First-principles data

1. TiSnO4 (space group Cmm2): r2SCAN meta-GGA mass density 5.65 g/cm^3, formation energy ΔEcp relative to the most competing phases 24 meV atom⁻¹, cohesive energy per atom 5.79 eV atom⁻¹
2. zinc rhodium oxide spinel: r2SCAN meta-GGA mass density 7.20 g/cm^3, formation energy ΔEcp relative to the most competing phases -37 meV atom⁻¹, cohesive energy per atom 4.53 eV atom⁻¹
3. Ni2V4O9 (space group Cc): r2SCAN+U mass density 5.20 g/cm^3, formation energy ΔEcp relative to the most competing phases 21 meV atom⁻¹
4. BiInS3 (space group Pnma): r2SCAN+rVV10 mass density 5.84 g/cm^3, formation energy ΔEcp relative to the most competing phases -6 meV atom⁻¹, cohesive energy per atom 3.51 eV atom⁻¹
5. Al2GeSe (space group I-42d): r2SCAN+rVV10 mass density 3.64 g/cm^3, formation energy ΔEcp relative to the most competing phases 20 meV atom⁻¹, cohesive energy per atom 3.99 eV atom⁻¹
6. Ba4AlSi3 (space group Amm2): r2SCAN meta-GGA mass density 4.12 g/cm^3, formation energy ΔEcp relative to the most competing phases 20 meV atom⁻¹, cohesive energy per atom 3.68 eV atom⁻¹, electronic density of states at the Fermi level N(EF) 0.43 per eV per atom
7. HgSbP (space group C2): r2SCAN+rVV10 mass density 7.49 g/cm^3, formation energy ΔEcp relative to the most competing phases 76 meV atom⁻¹, cohesive energy per atom 2.29 eV atom⁻¹, electronic density of states at the Fermi level N(EF) 0.05 per eV per atom
8. Tb2MgSe4 (space group Fd-3m): r2SCAN meta-GGA mass density 5.52 g/cm^3, formation energy ΔEcp relative to the most competing phases 6 meV atom⁻¹
9. Ta4Ga2C (space group P-3m1): r2SCAN meta-GGA mass density 13.23 g/cm^3, formation energy ΔEcp relative to the most competing phases 179 meV atom⁻¹, cohesive energy per atom 6.77 eV atom⁻¹, electronic density of states at the Fermi level N(EF) 0.54 per eV per atom
10. NaBa4Cd3 (space group P4/mmm): r2SCAN meta-GGA mass density 4.55 g/cm^3, formation energy ΔEcp relative to the most competing phases 1 meV atom⁻¹, cohesive energy per atom 1.83 eV atom⁻¹, electronic density of states at the Fermi level N(EF) 0.80 per eV per atom
11. CaGa2O4 (space group P21/m): r2SCAN meta-GGA mass density 5.09 g/cm^3, formation energy ΔEcp relative to the most competing phases 23 meV atom⁻¹, cohesive energy per atom 5.14 eV atom⁻¹
12. Th7Te12 (space group P-6): r2SCAN+rVV10 mass density 8.86 g/cm^3, formation energy ΔEcp relative to the most competing phases -44 meV atom⁻¹, cohesive energy per atom 5.38 eV atom⁻¹, electronic density of states at the Fermi level N(EF) 0.28 per eV per atom
13. Pr3Nb2N6 (space group I4/mmm): r2SCAN meta-GGA mass density 7.00 g/cm^3, electronic density of states at the Fermi level N(EF) 0.15 per eV per atom
14. CaLaCrTiO6 (space group P21): r2SCAN+U mass density 5.40 g/cm^3, formation energy ΔEcp relative to the most competing phases 8 meV atom⁻¹
15. ZrNb3C4 (space group R-3m): r2SCAN meta-GGA mass density 7.44 g/cm^3, formation energy ΔEcp relative to the most competing phases 9 meV atom⁻¹, cohesive energy per atom 7.67 eV atom⁻¹, electronic density of states at the Fermi level N(EF) 0.34 per eV per atom
16. HfN (hafnium nitride) (space group P63/mmc): r2SCAN meta-GGA mass density 13.77 g/cm^3, cohesive energy per atom 7.56 eV atom⁻¹, electronic density of states at the Fermi level N(EF) 0.10 per eV per atom; vs expt.: HfN (NaCl type, Fm-3m): cohesive energy 8.03 eV per atom; HfN (cubic, Fm-3m): density 13.8 g/cm³ (298 K)
17. TaAl2 (space group I41/amd): r2SCAN meta-GGA mass density 8.16 g/cm^3, formation energy ΔEcp relative to the most competing phases 87 meV atom⁻¹, cohesive energy per atom 5.32 eV atom⁻¹, electronic density of states at the Fermi level N(EF) 0.31 per eV per atom
18. Cu2ZnSnTe3S (space group Cm): r2SCAN+rVV10 mass density 5.84 g/cm^3, formation energy ΔEcp relative to the most competing phases 62 meV atom⁻¹, cohesive energy per atom 3.31 eV atom⁻¹, electronic density of states at the Fermi level N(EF) 0.01 per eV per atom
19. ScCrSbO6 (space group Cc): r2SCAN+U mass density 5.21 g/cm^3, formation energy ΔEcp relative to the most competing phases 71 meV atom⁻¹
20. beta-tantalum oxynitride: r2SCAN+rVV10 mass density 11.01 g/cm^3, formation energy ΔEcp relative to the most competing phases -82 meV atom⁻¹, cohesive energy per atom 7.53 eV atom⁻¹
21. B20 cobalt monogermanide (space group P213): r2SCAN meta-GGA mass density 9.05 g/cm^3, formation energy ΔEcp relative to the most competing phases 84 meV atom⁻¹, cohesive energy per atom 4.32 eV atom⁻¹, electronic density of states at the Fermi level N(EF) 0.25 per eV per atom; vs expt.: CoGe (Ni3Sn4 type, C2/m): density 8.24 g/cm³ (pycnometric)
22. La2MgNiO6 (space group C2/m): r2SCAN+U mass density 6.65 g/cm^3, formation energy ΔEcp relative to the most competing phases -8 meV atom⁻¹
23. Ca5V3O13 (space group P63/m): r2SCAN meta-GGA mass density 3.21 g/cm^3, formation energy ΔEcp relative to the most competing phases 9 meV atom⁻¹, cohesive energy per atom 5.94 eV atom⁻¹
24. Ca4Ru6O19 (space group I23): r2SCAN meta-GGA mass density 4.85 g/cm^3, formation energy ΔEcp relative to the most competing phases 80 meV atom⁻¹, cohesive energy per atom 5.15 eV atom⁻¹
25. Sc3MoN4 (space group P2/c): r2SCAN meta-GGA mass density 5.46 g/cm^3, formation energy ΔEcp relative to the most competing phases -7 meV atom⁻¹, cohesive energy per atom 6.39 eV atom⁻¹
26. MoF3 (molybdenum trifluoride) (space group R-3c): r2SCAN meta-GGA mass density 4.47 g/cm^3, formation energy ΔEcp relative to the most competing phases -123 meV atom⁻¹, cohesive energy per atom 4.66 eV atom⁻¹; vs expt.: density 4.64 g/cm³ (hexagonal, 298 K)
27. K2Pb2Ti2O7 (space group P-3): r2SCAN meta-GGA mass density 4.75 g/cm^3, formation energy ΔEcp relative to the most competing phases -3 meV atom⁻¹, cohesive energy per atom 5.22 eV atom⁻¹
28. monazite-type lanthanum chromate(V): r2SCAN+U mass density 5.14 g/cm^3, formation energy ΔEcp relative to the most competing phases -1 meV atom⁻¹
29. Y3Au7Si4 (space group Immm): r2SCAN meta-GGA mass density 11.20 g/cm^3, formation energy ΔEcp relative to the most competing phases 15 meV atom⁻¹, cohesive energy per atom 4.57 eV atom⁻¹, electronic density of states at the Fermi level N(EF) 0.27 per eV per atom
30. CsMn2V2O7Cl (space group Pma2): r2SCAN+U mass density 3.72 g/cm^3, formation energy ΔEcp relative to the most competing phases 3 meV atom⁻¹
31. SrRh4Si3 (space group P4/mmm): r2SCAN meta-GGA mass density 7.29 g/cm^3, formation energy ΔEcp relative to the most competing phases 28 meV atom⁻¹, cohesive energy per atom 5.60 eV atom⁻¹, electronic density of states at the Fermi level N(EF) 0.34 per eV per atom
32. MnRu3 (space group P63/mmc): r2SCAN meta-GGA mass density 11.03 g/cm^3, formation energy ΔEcp relative to the most competing phases 35 meV atom⁻¹, cohesive energy per atom 5.56 eV atom⁻¹, electronic density of states at the Fermi level N(EF) 0.71 per eV per atom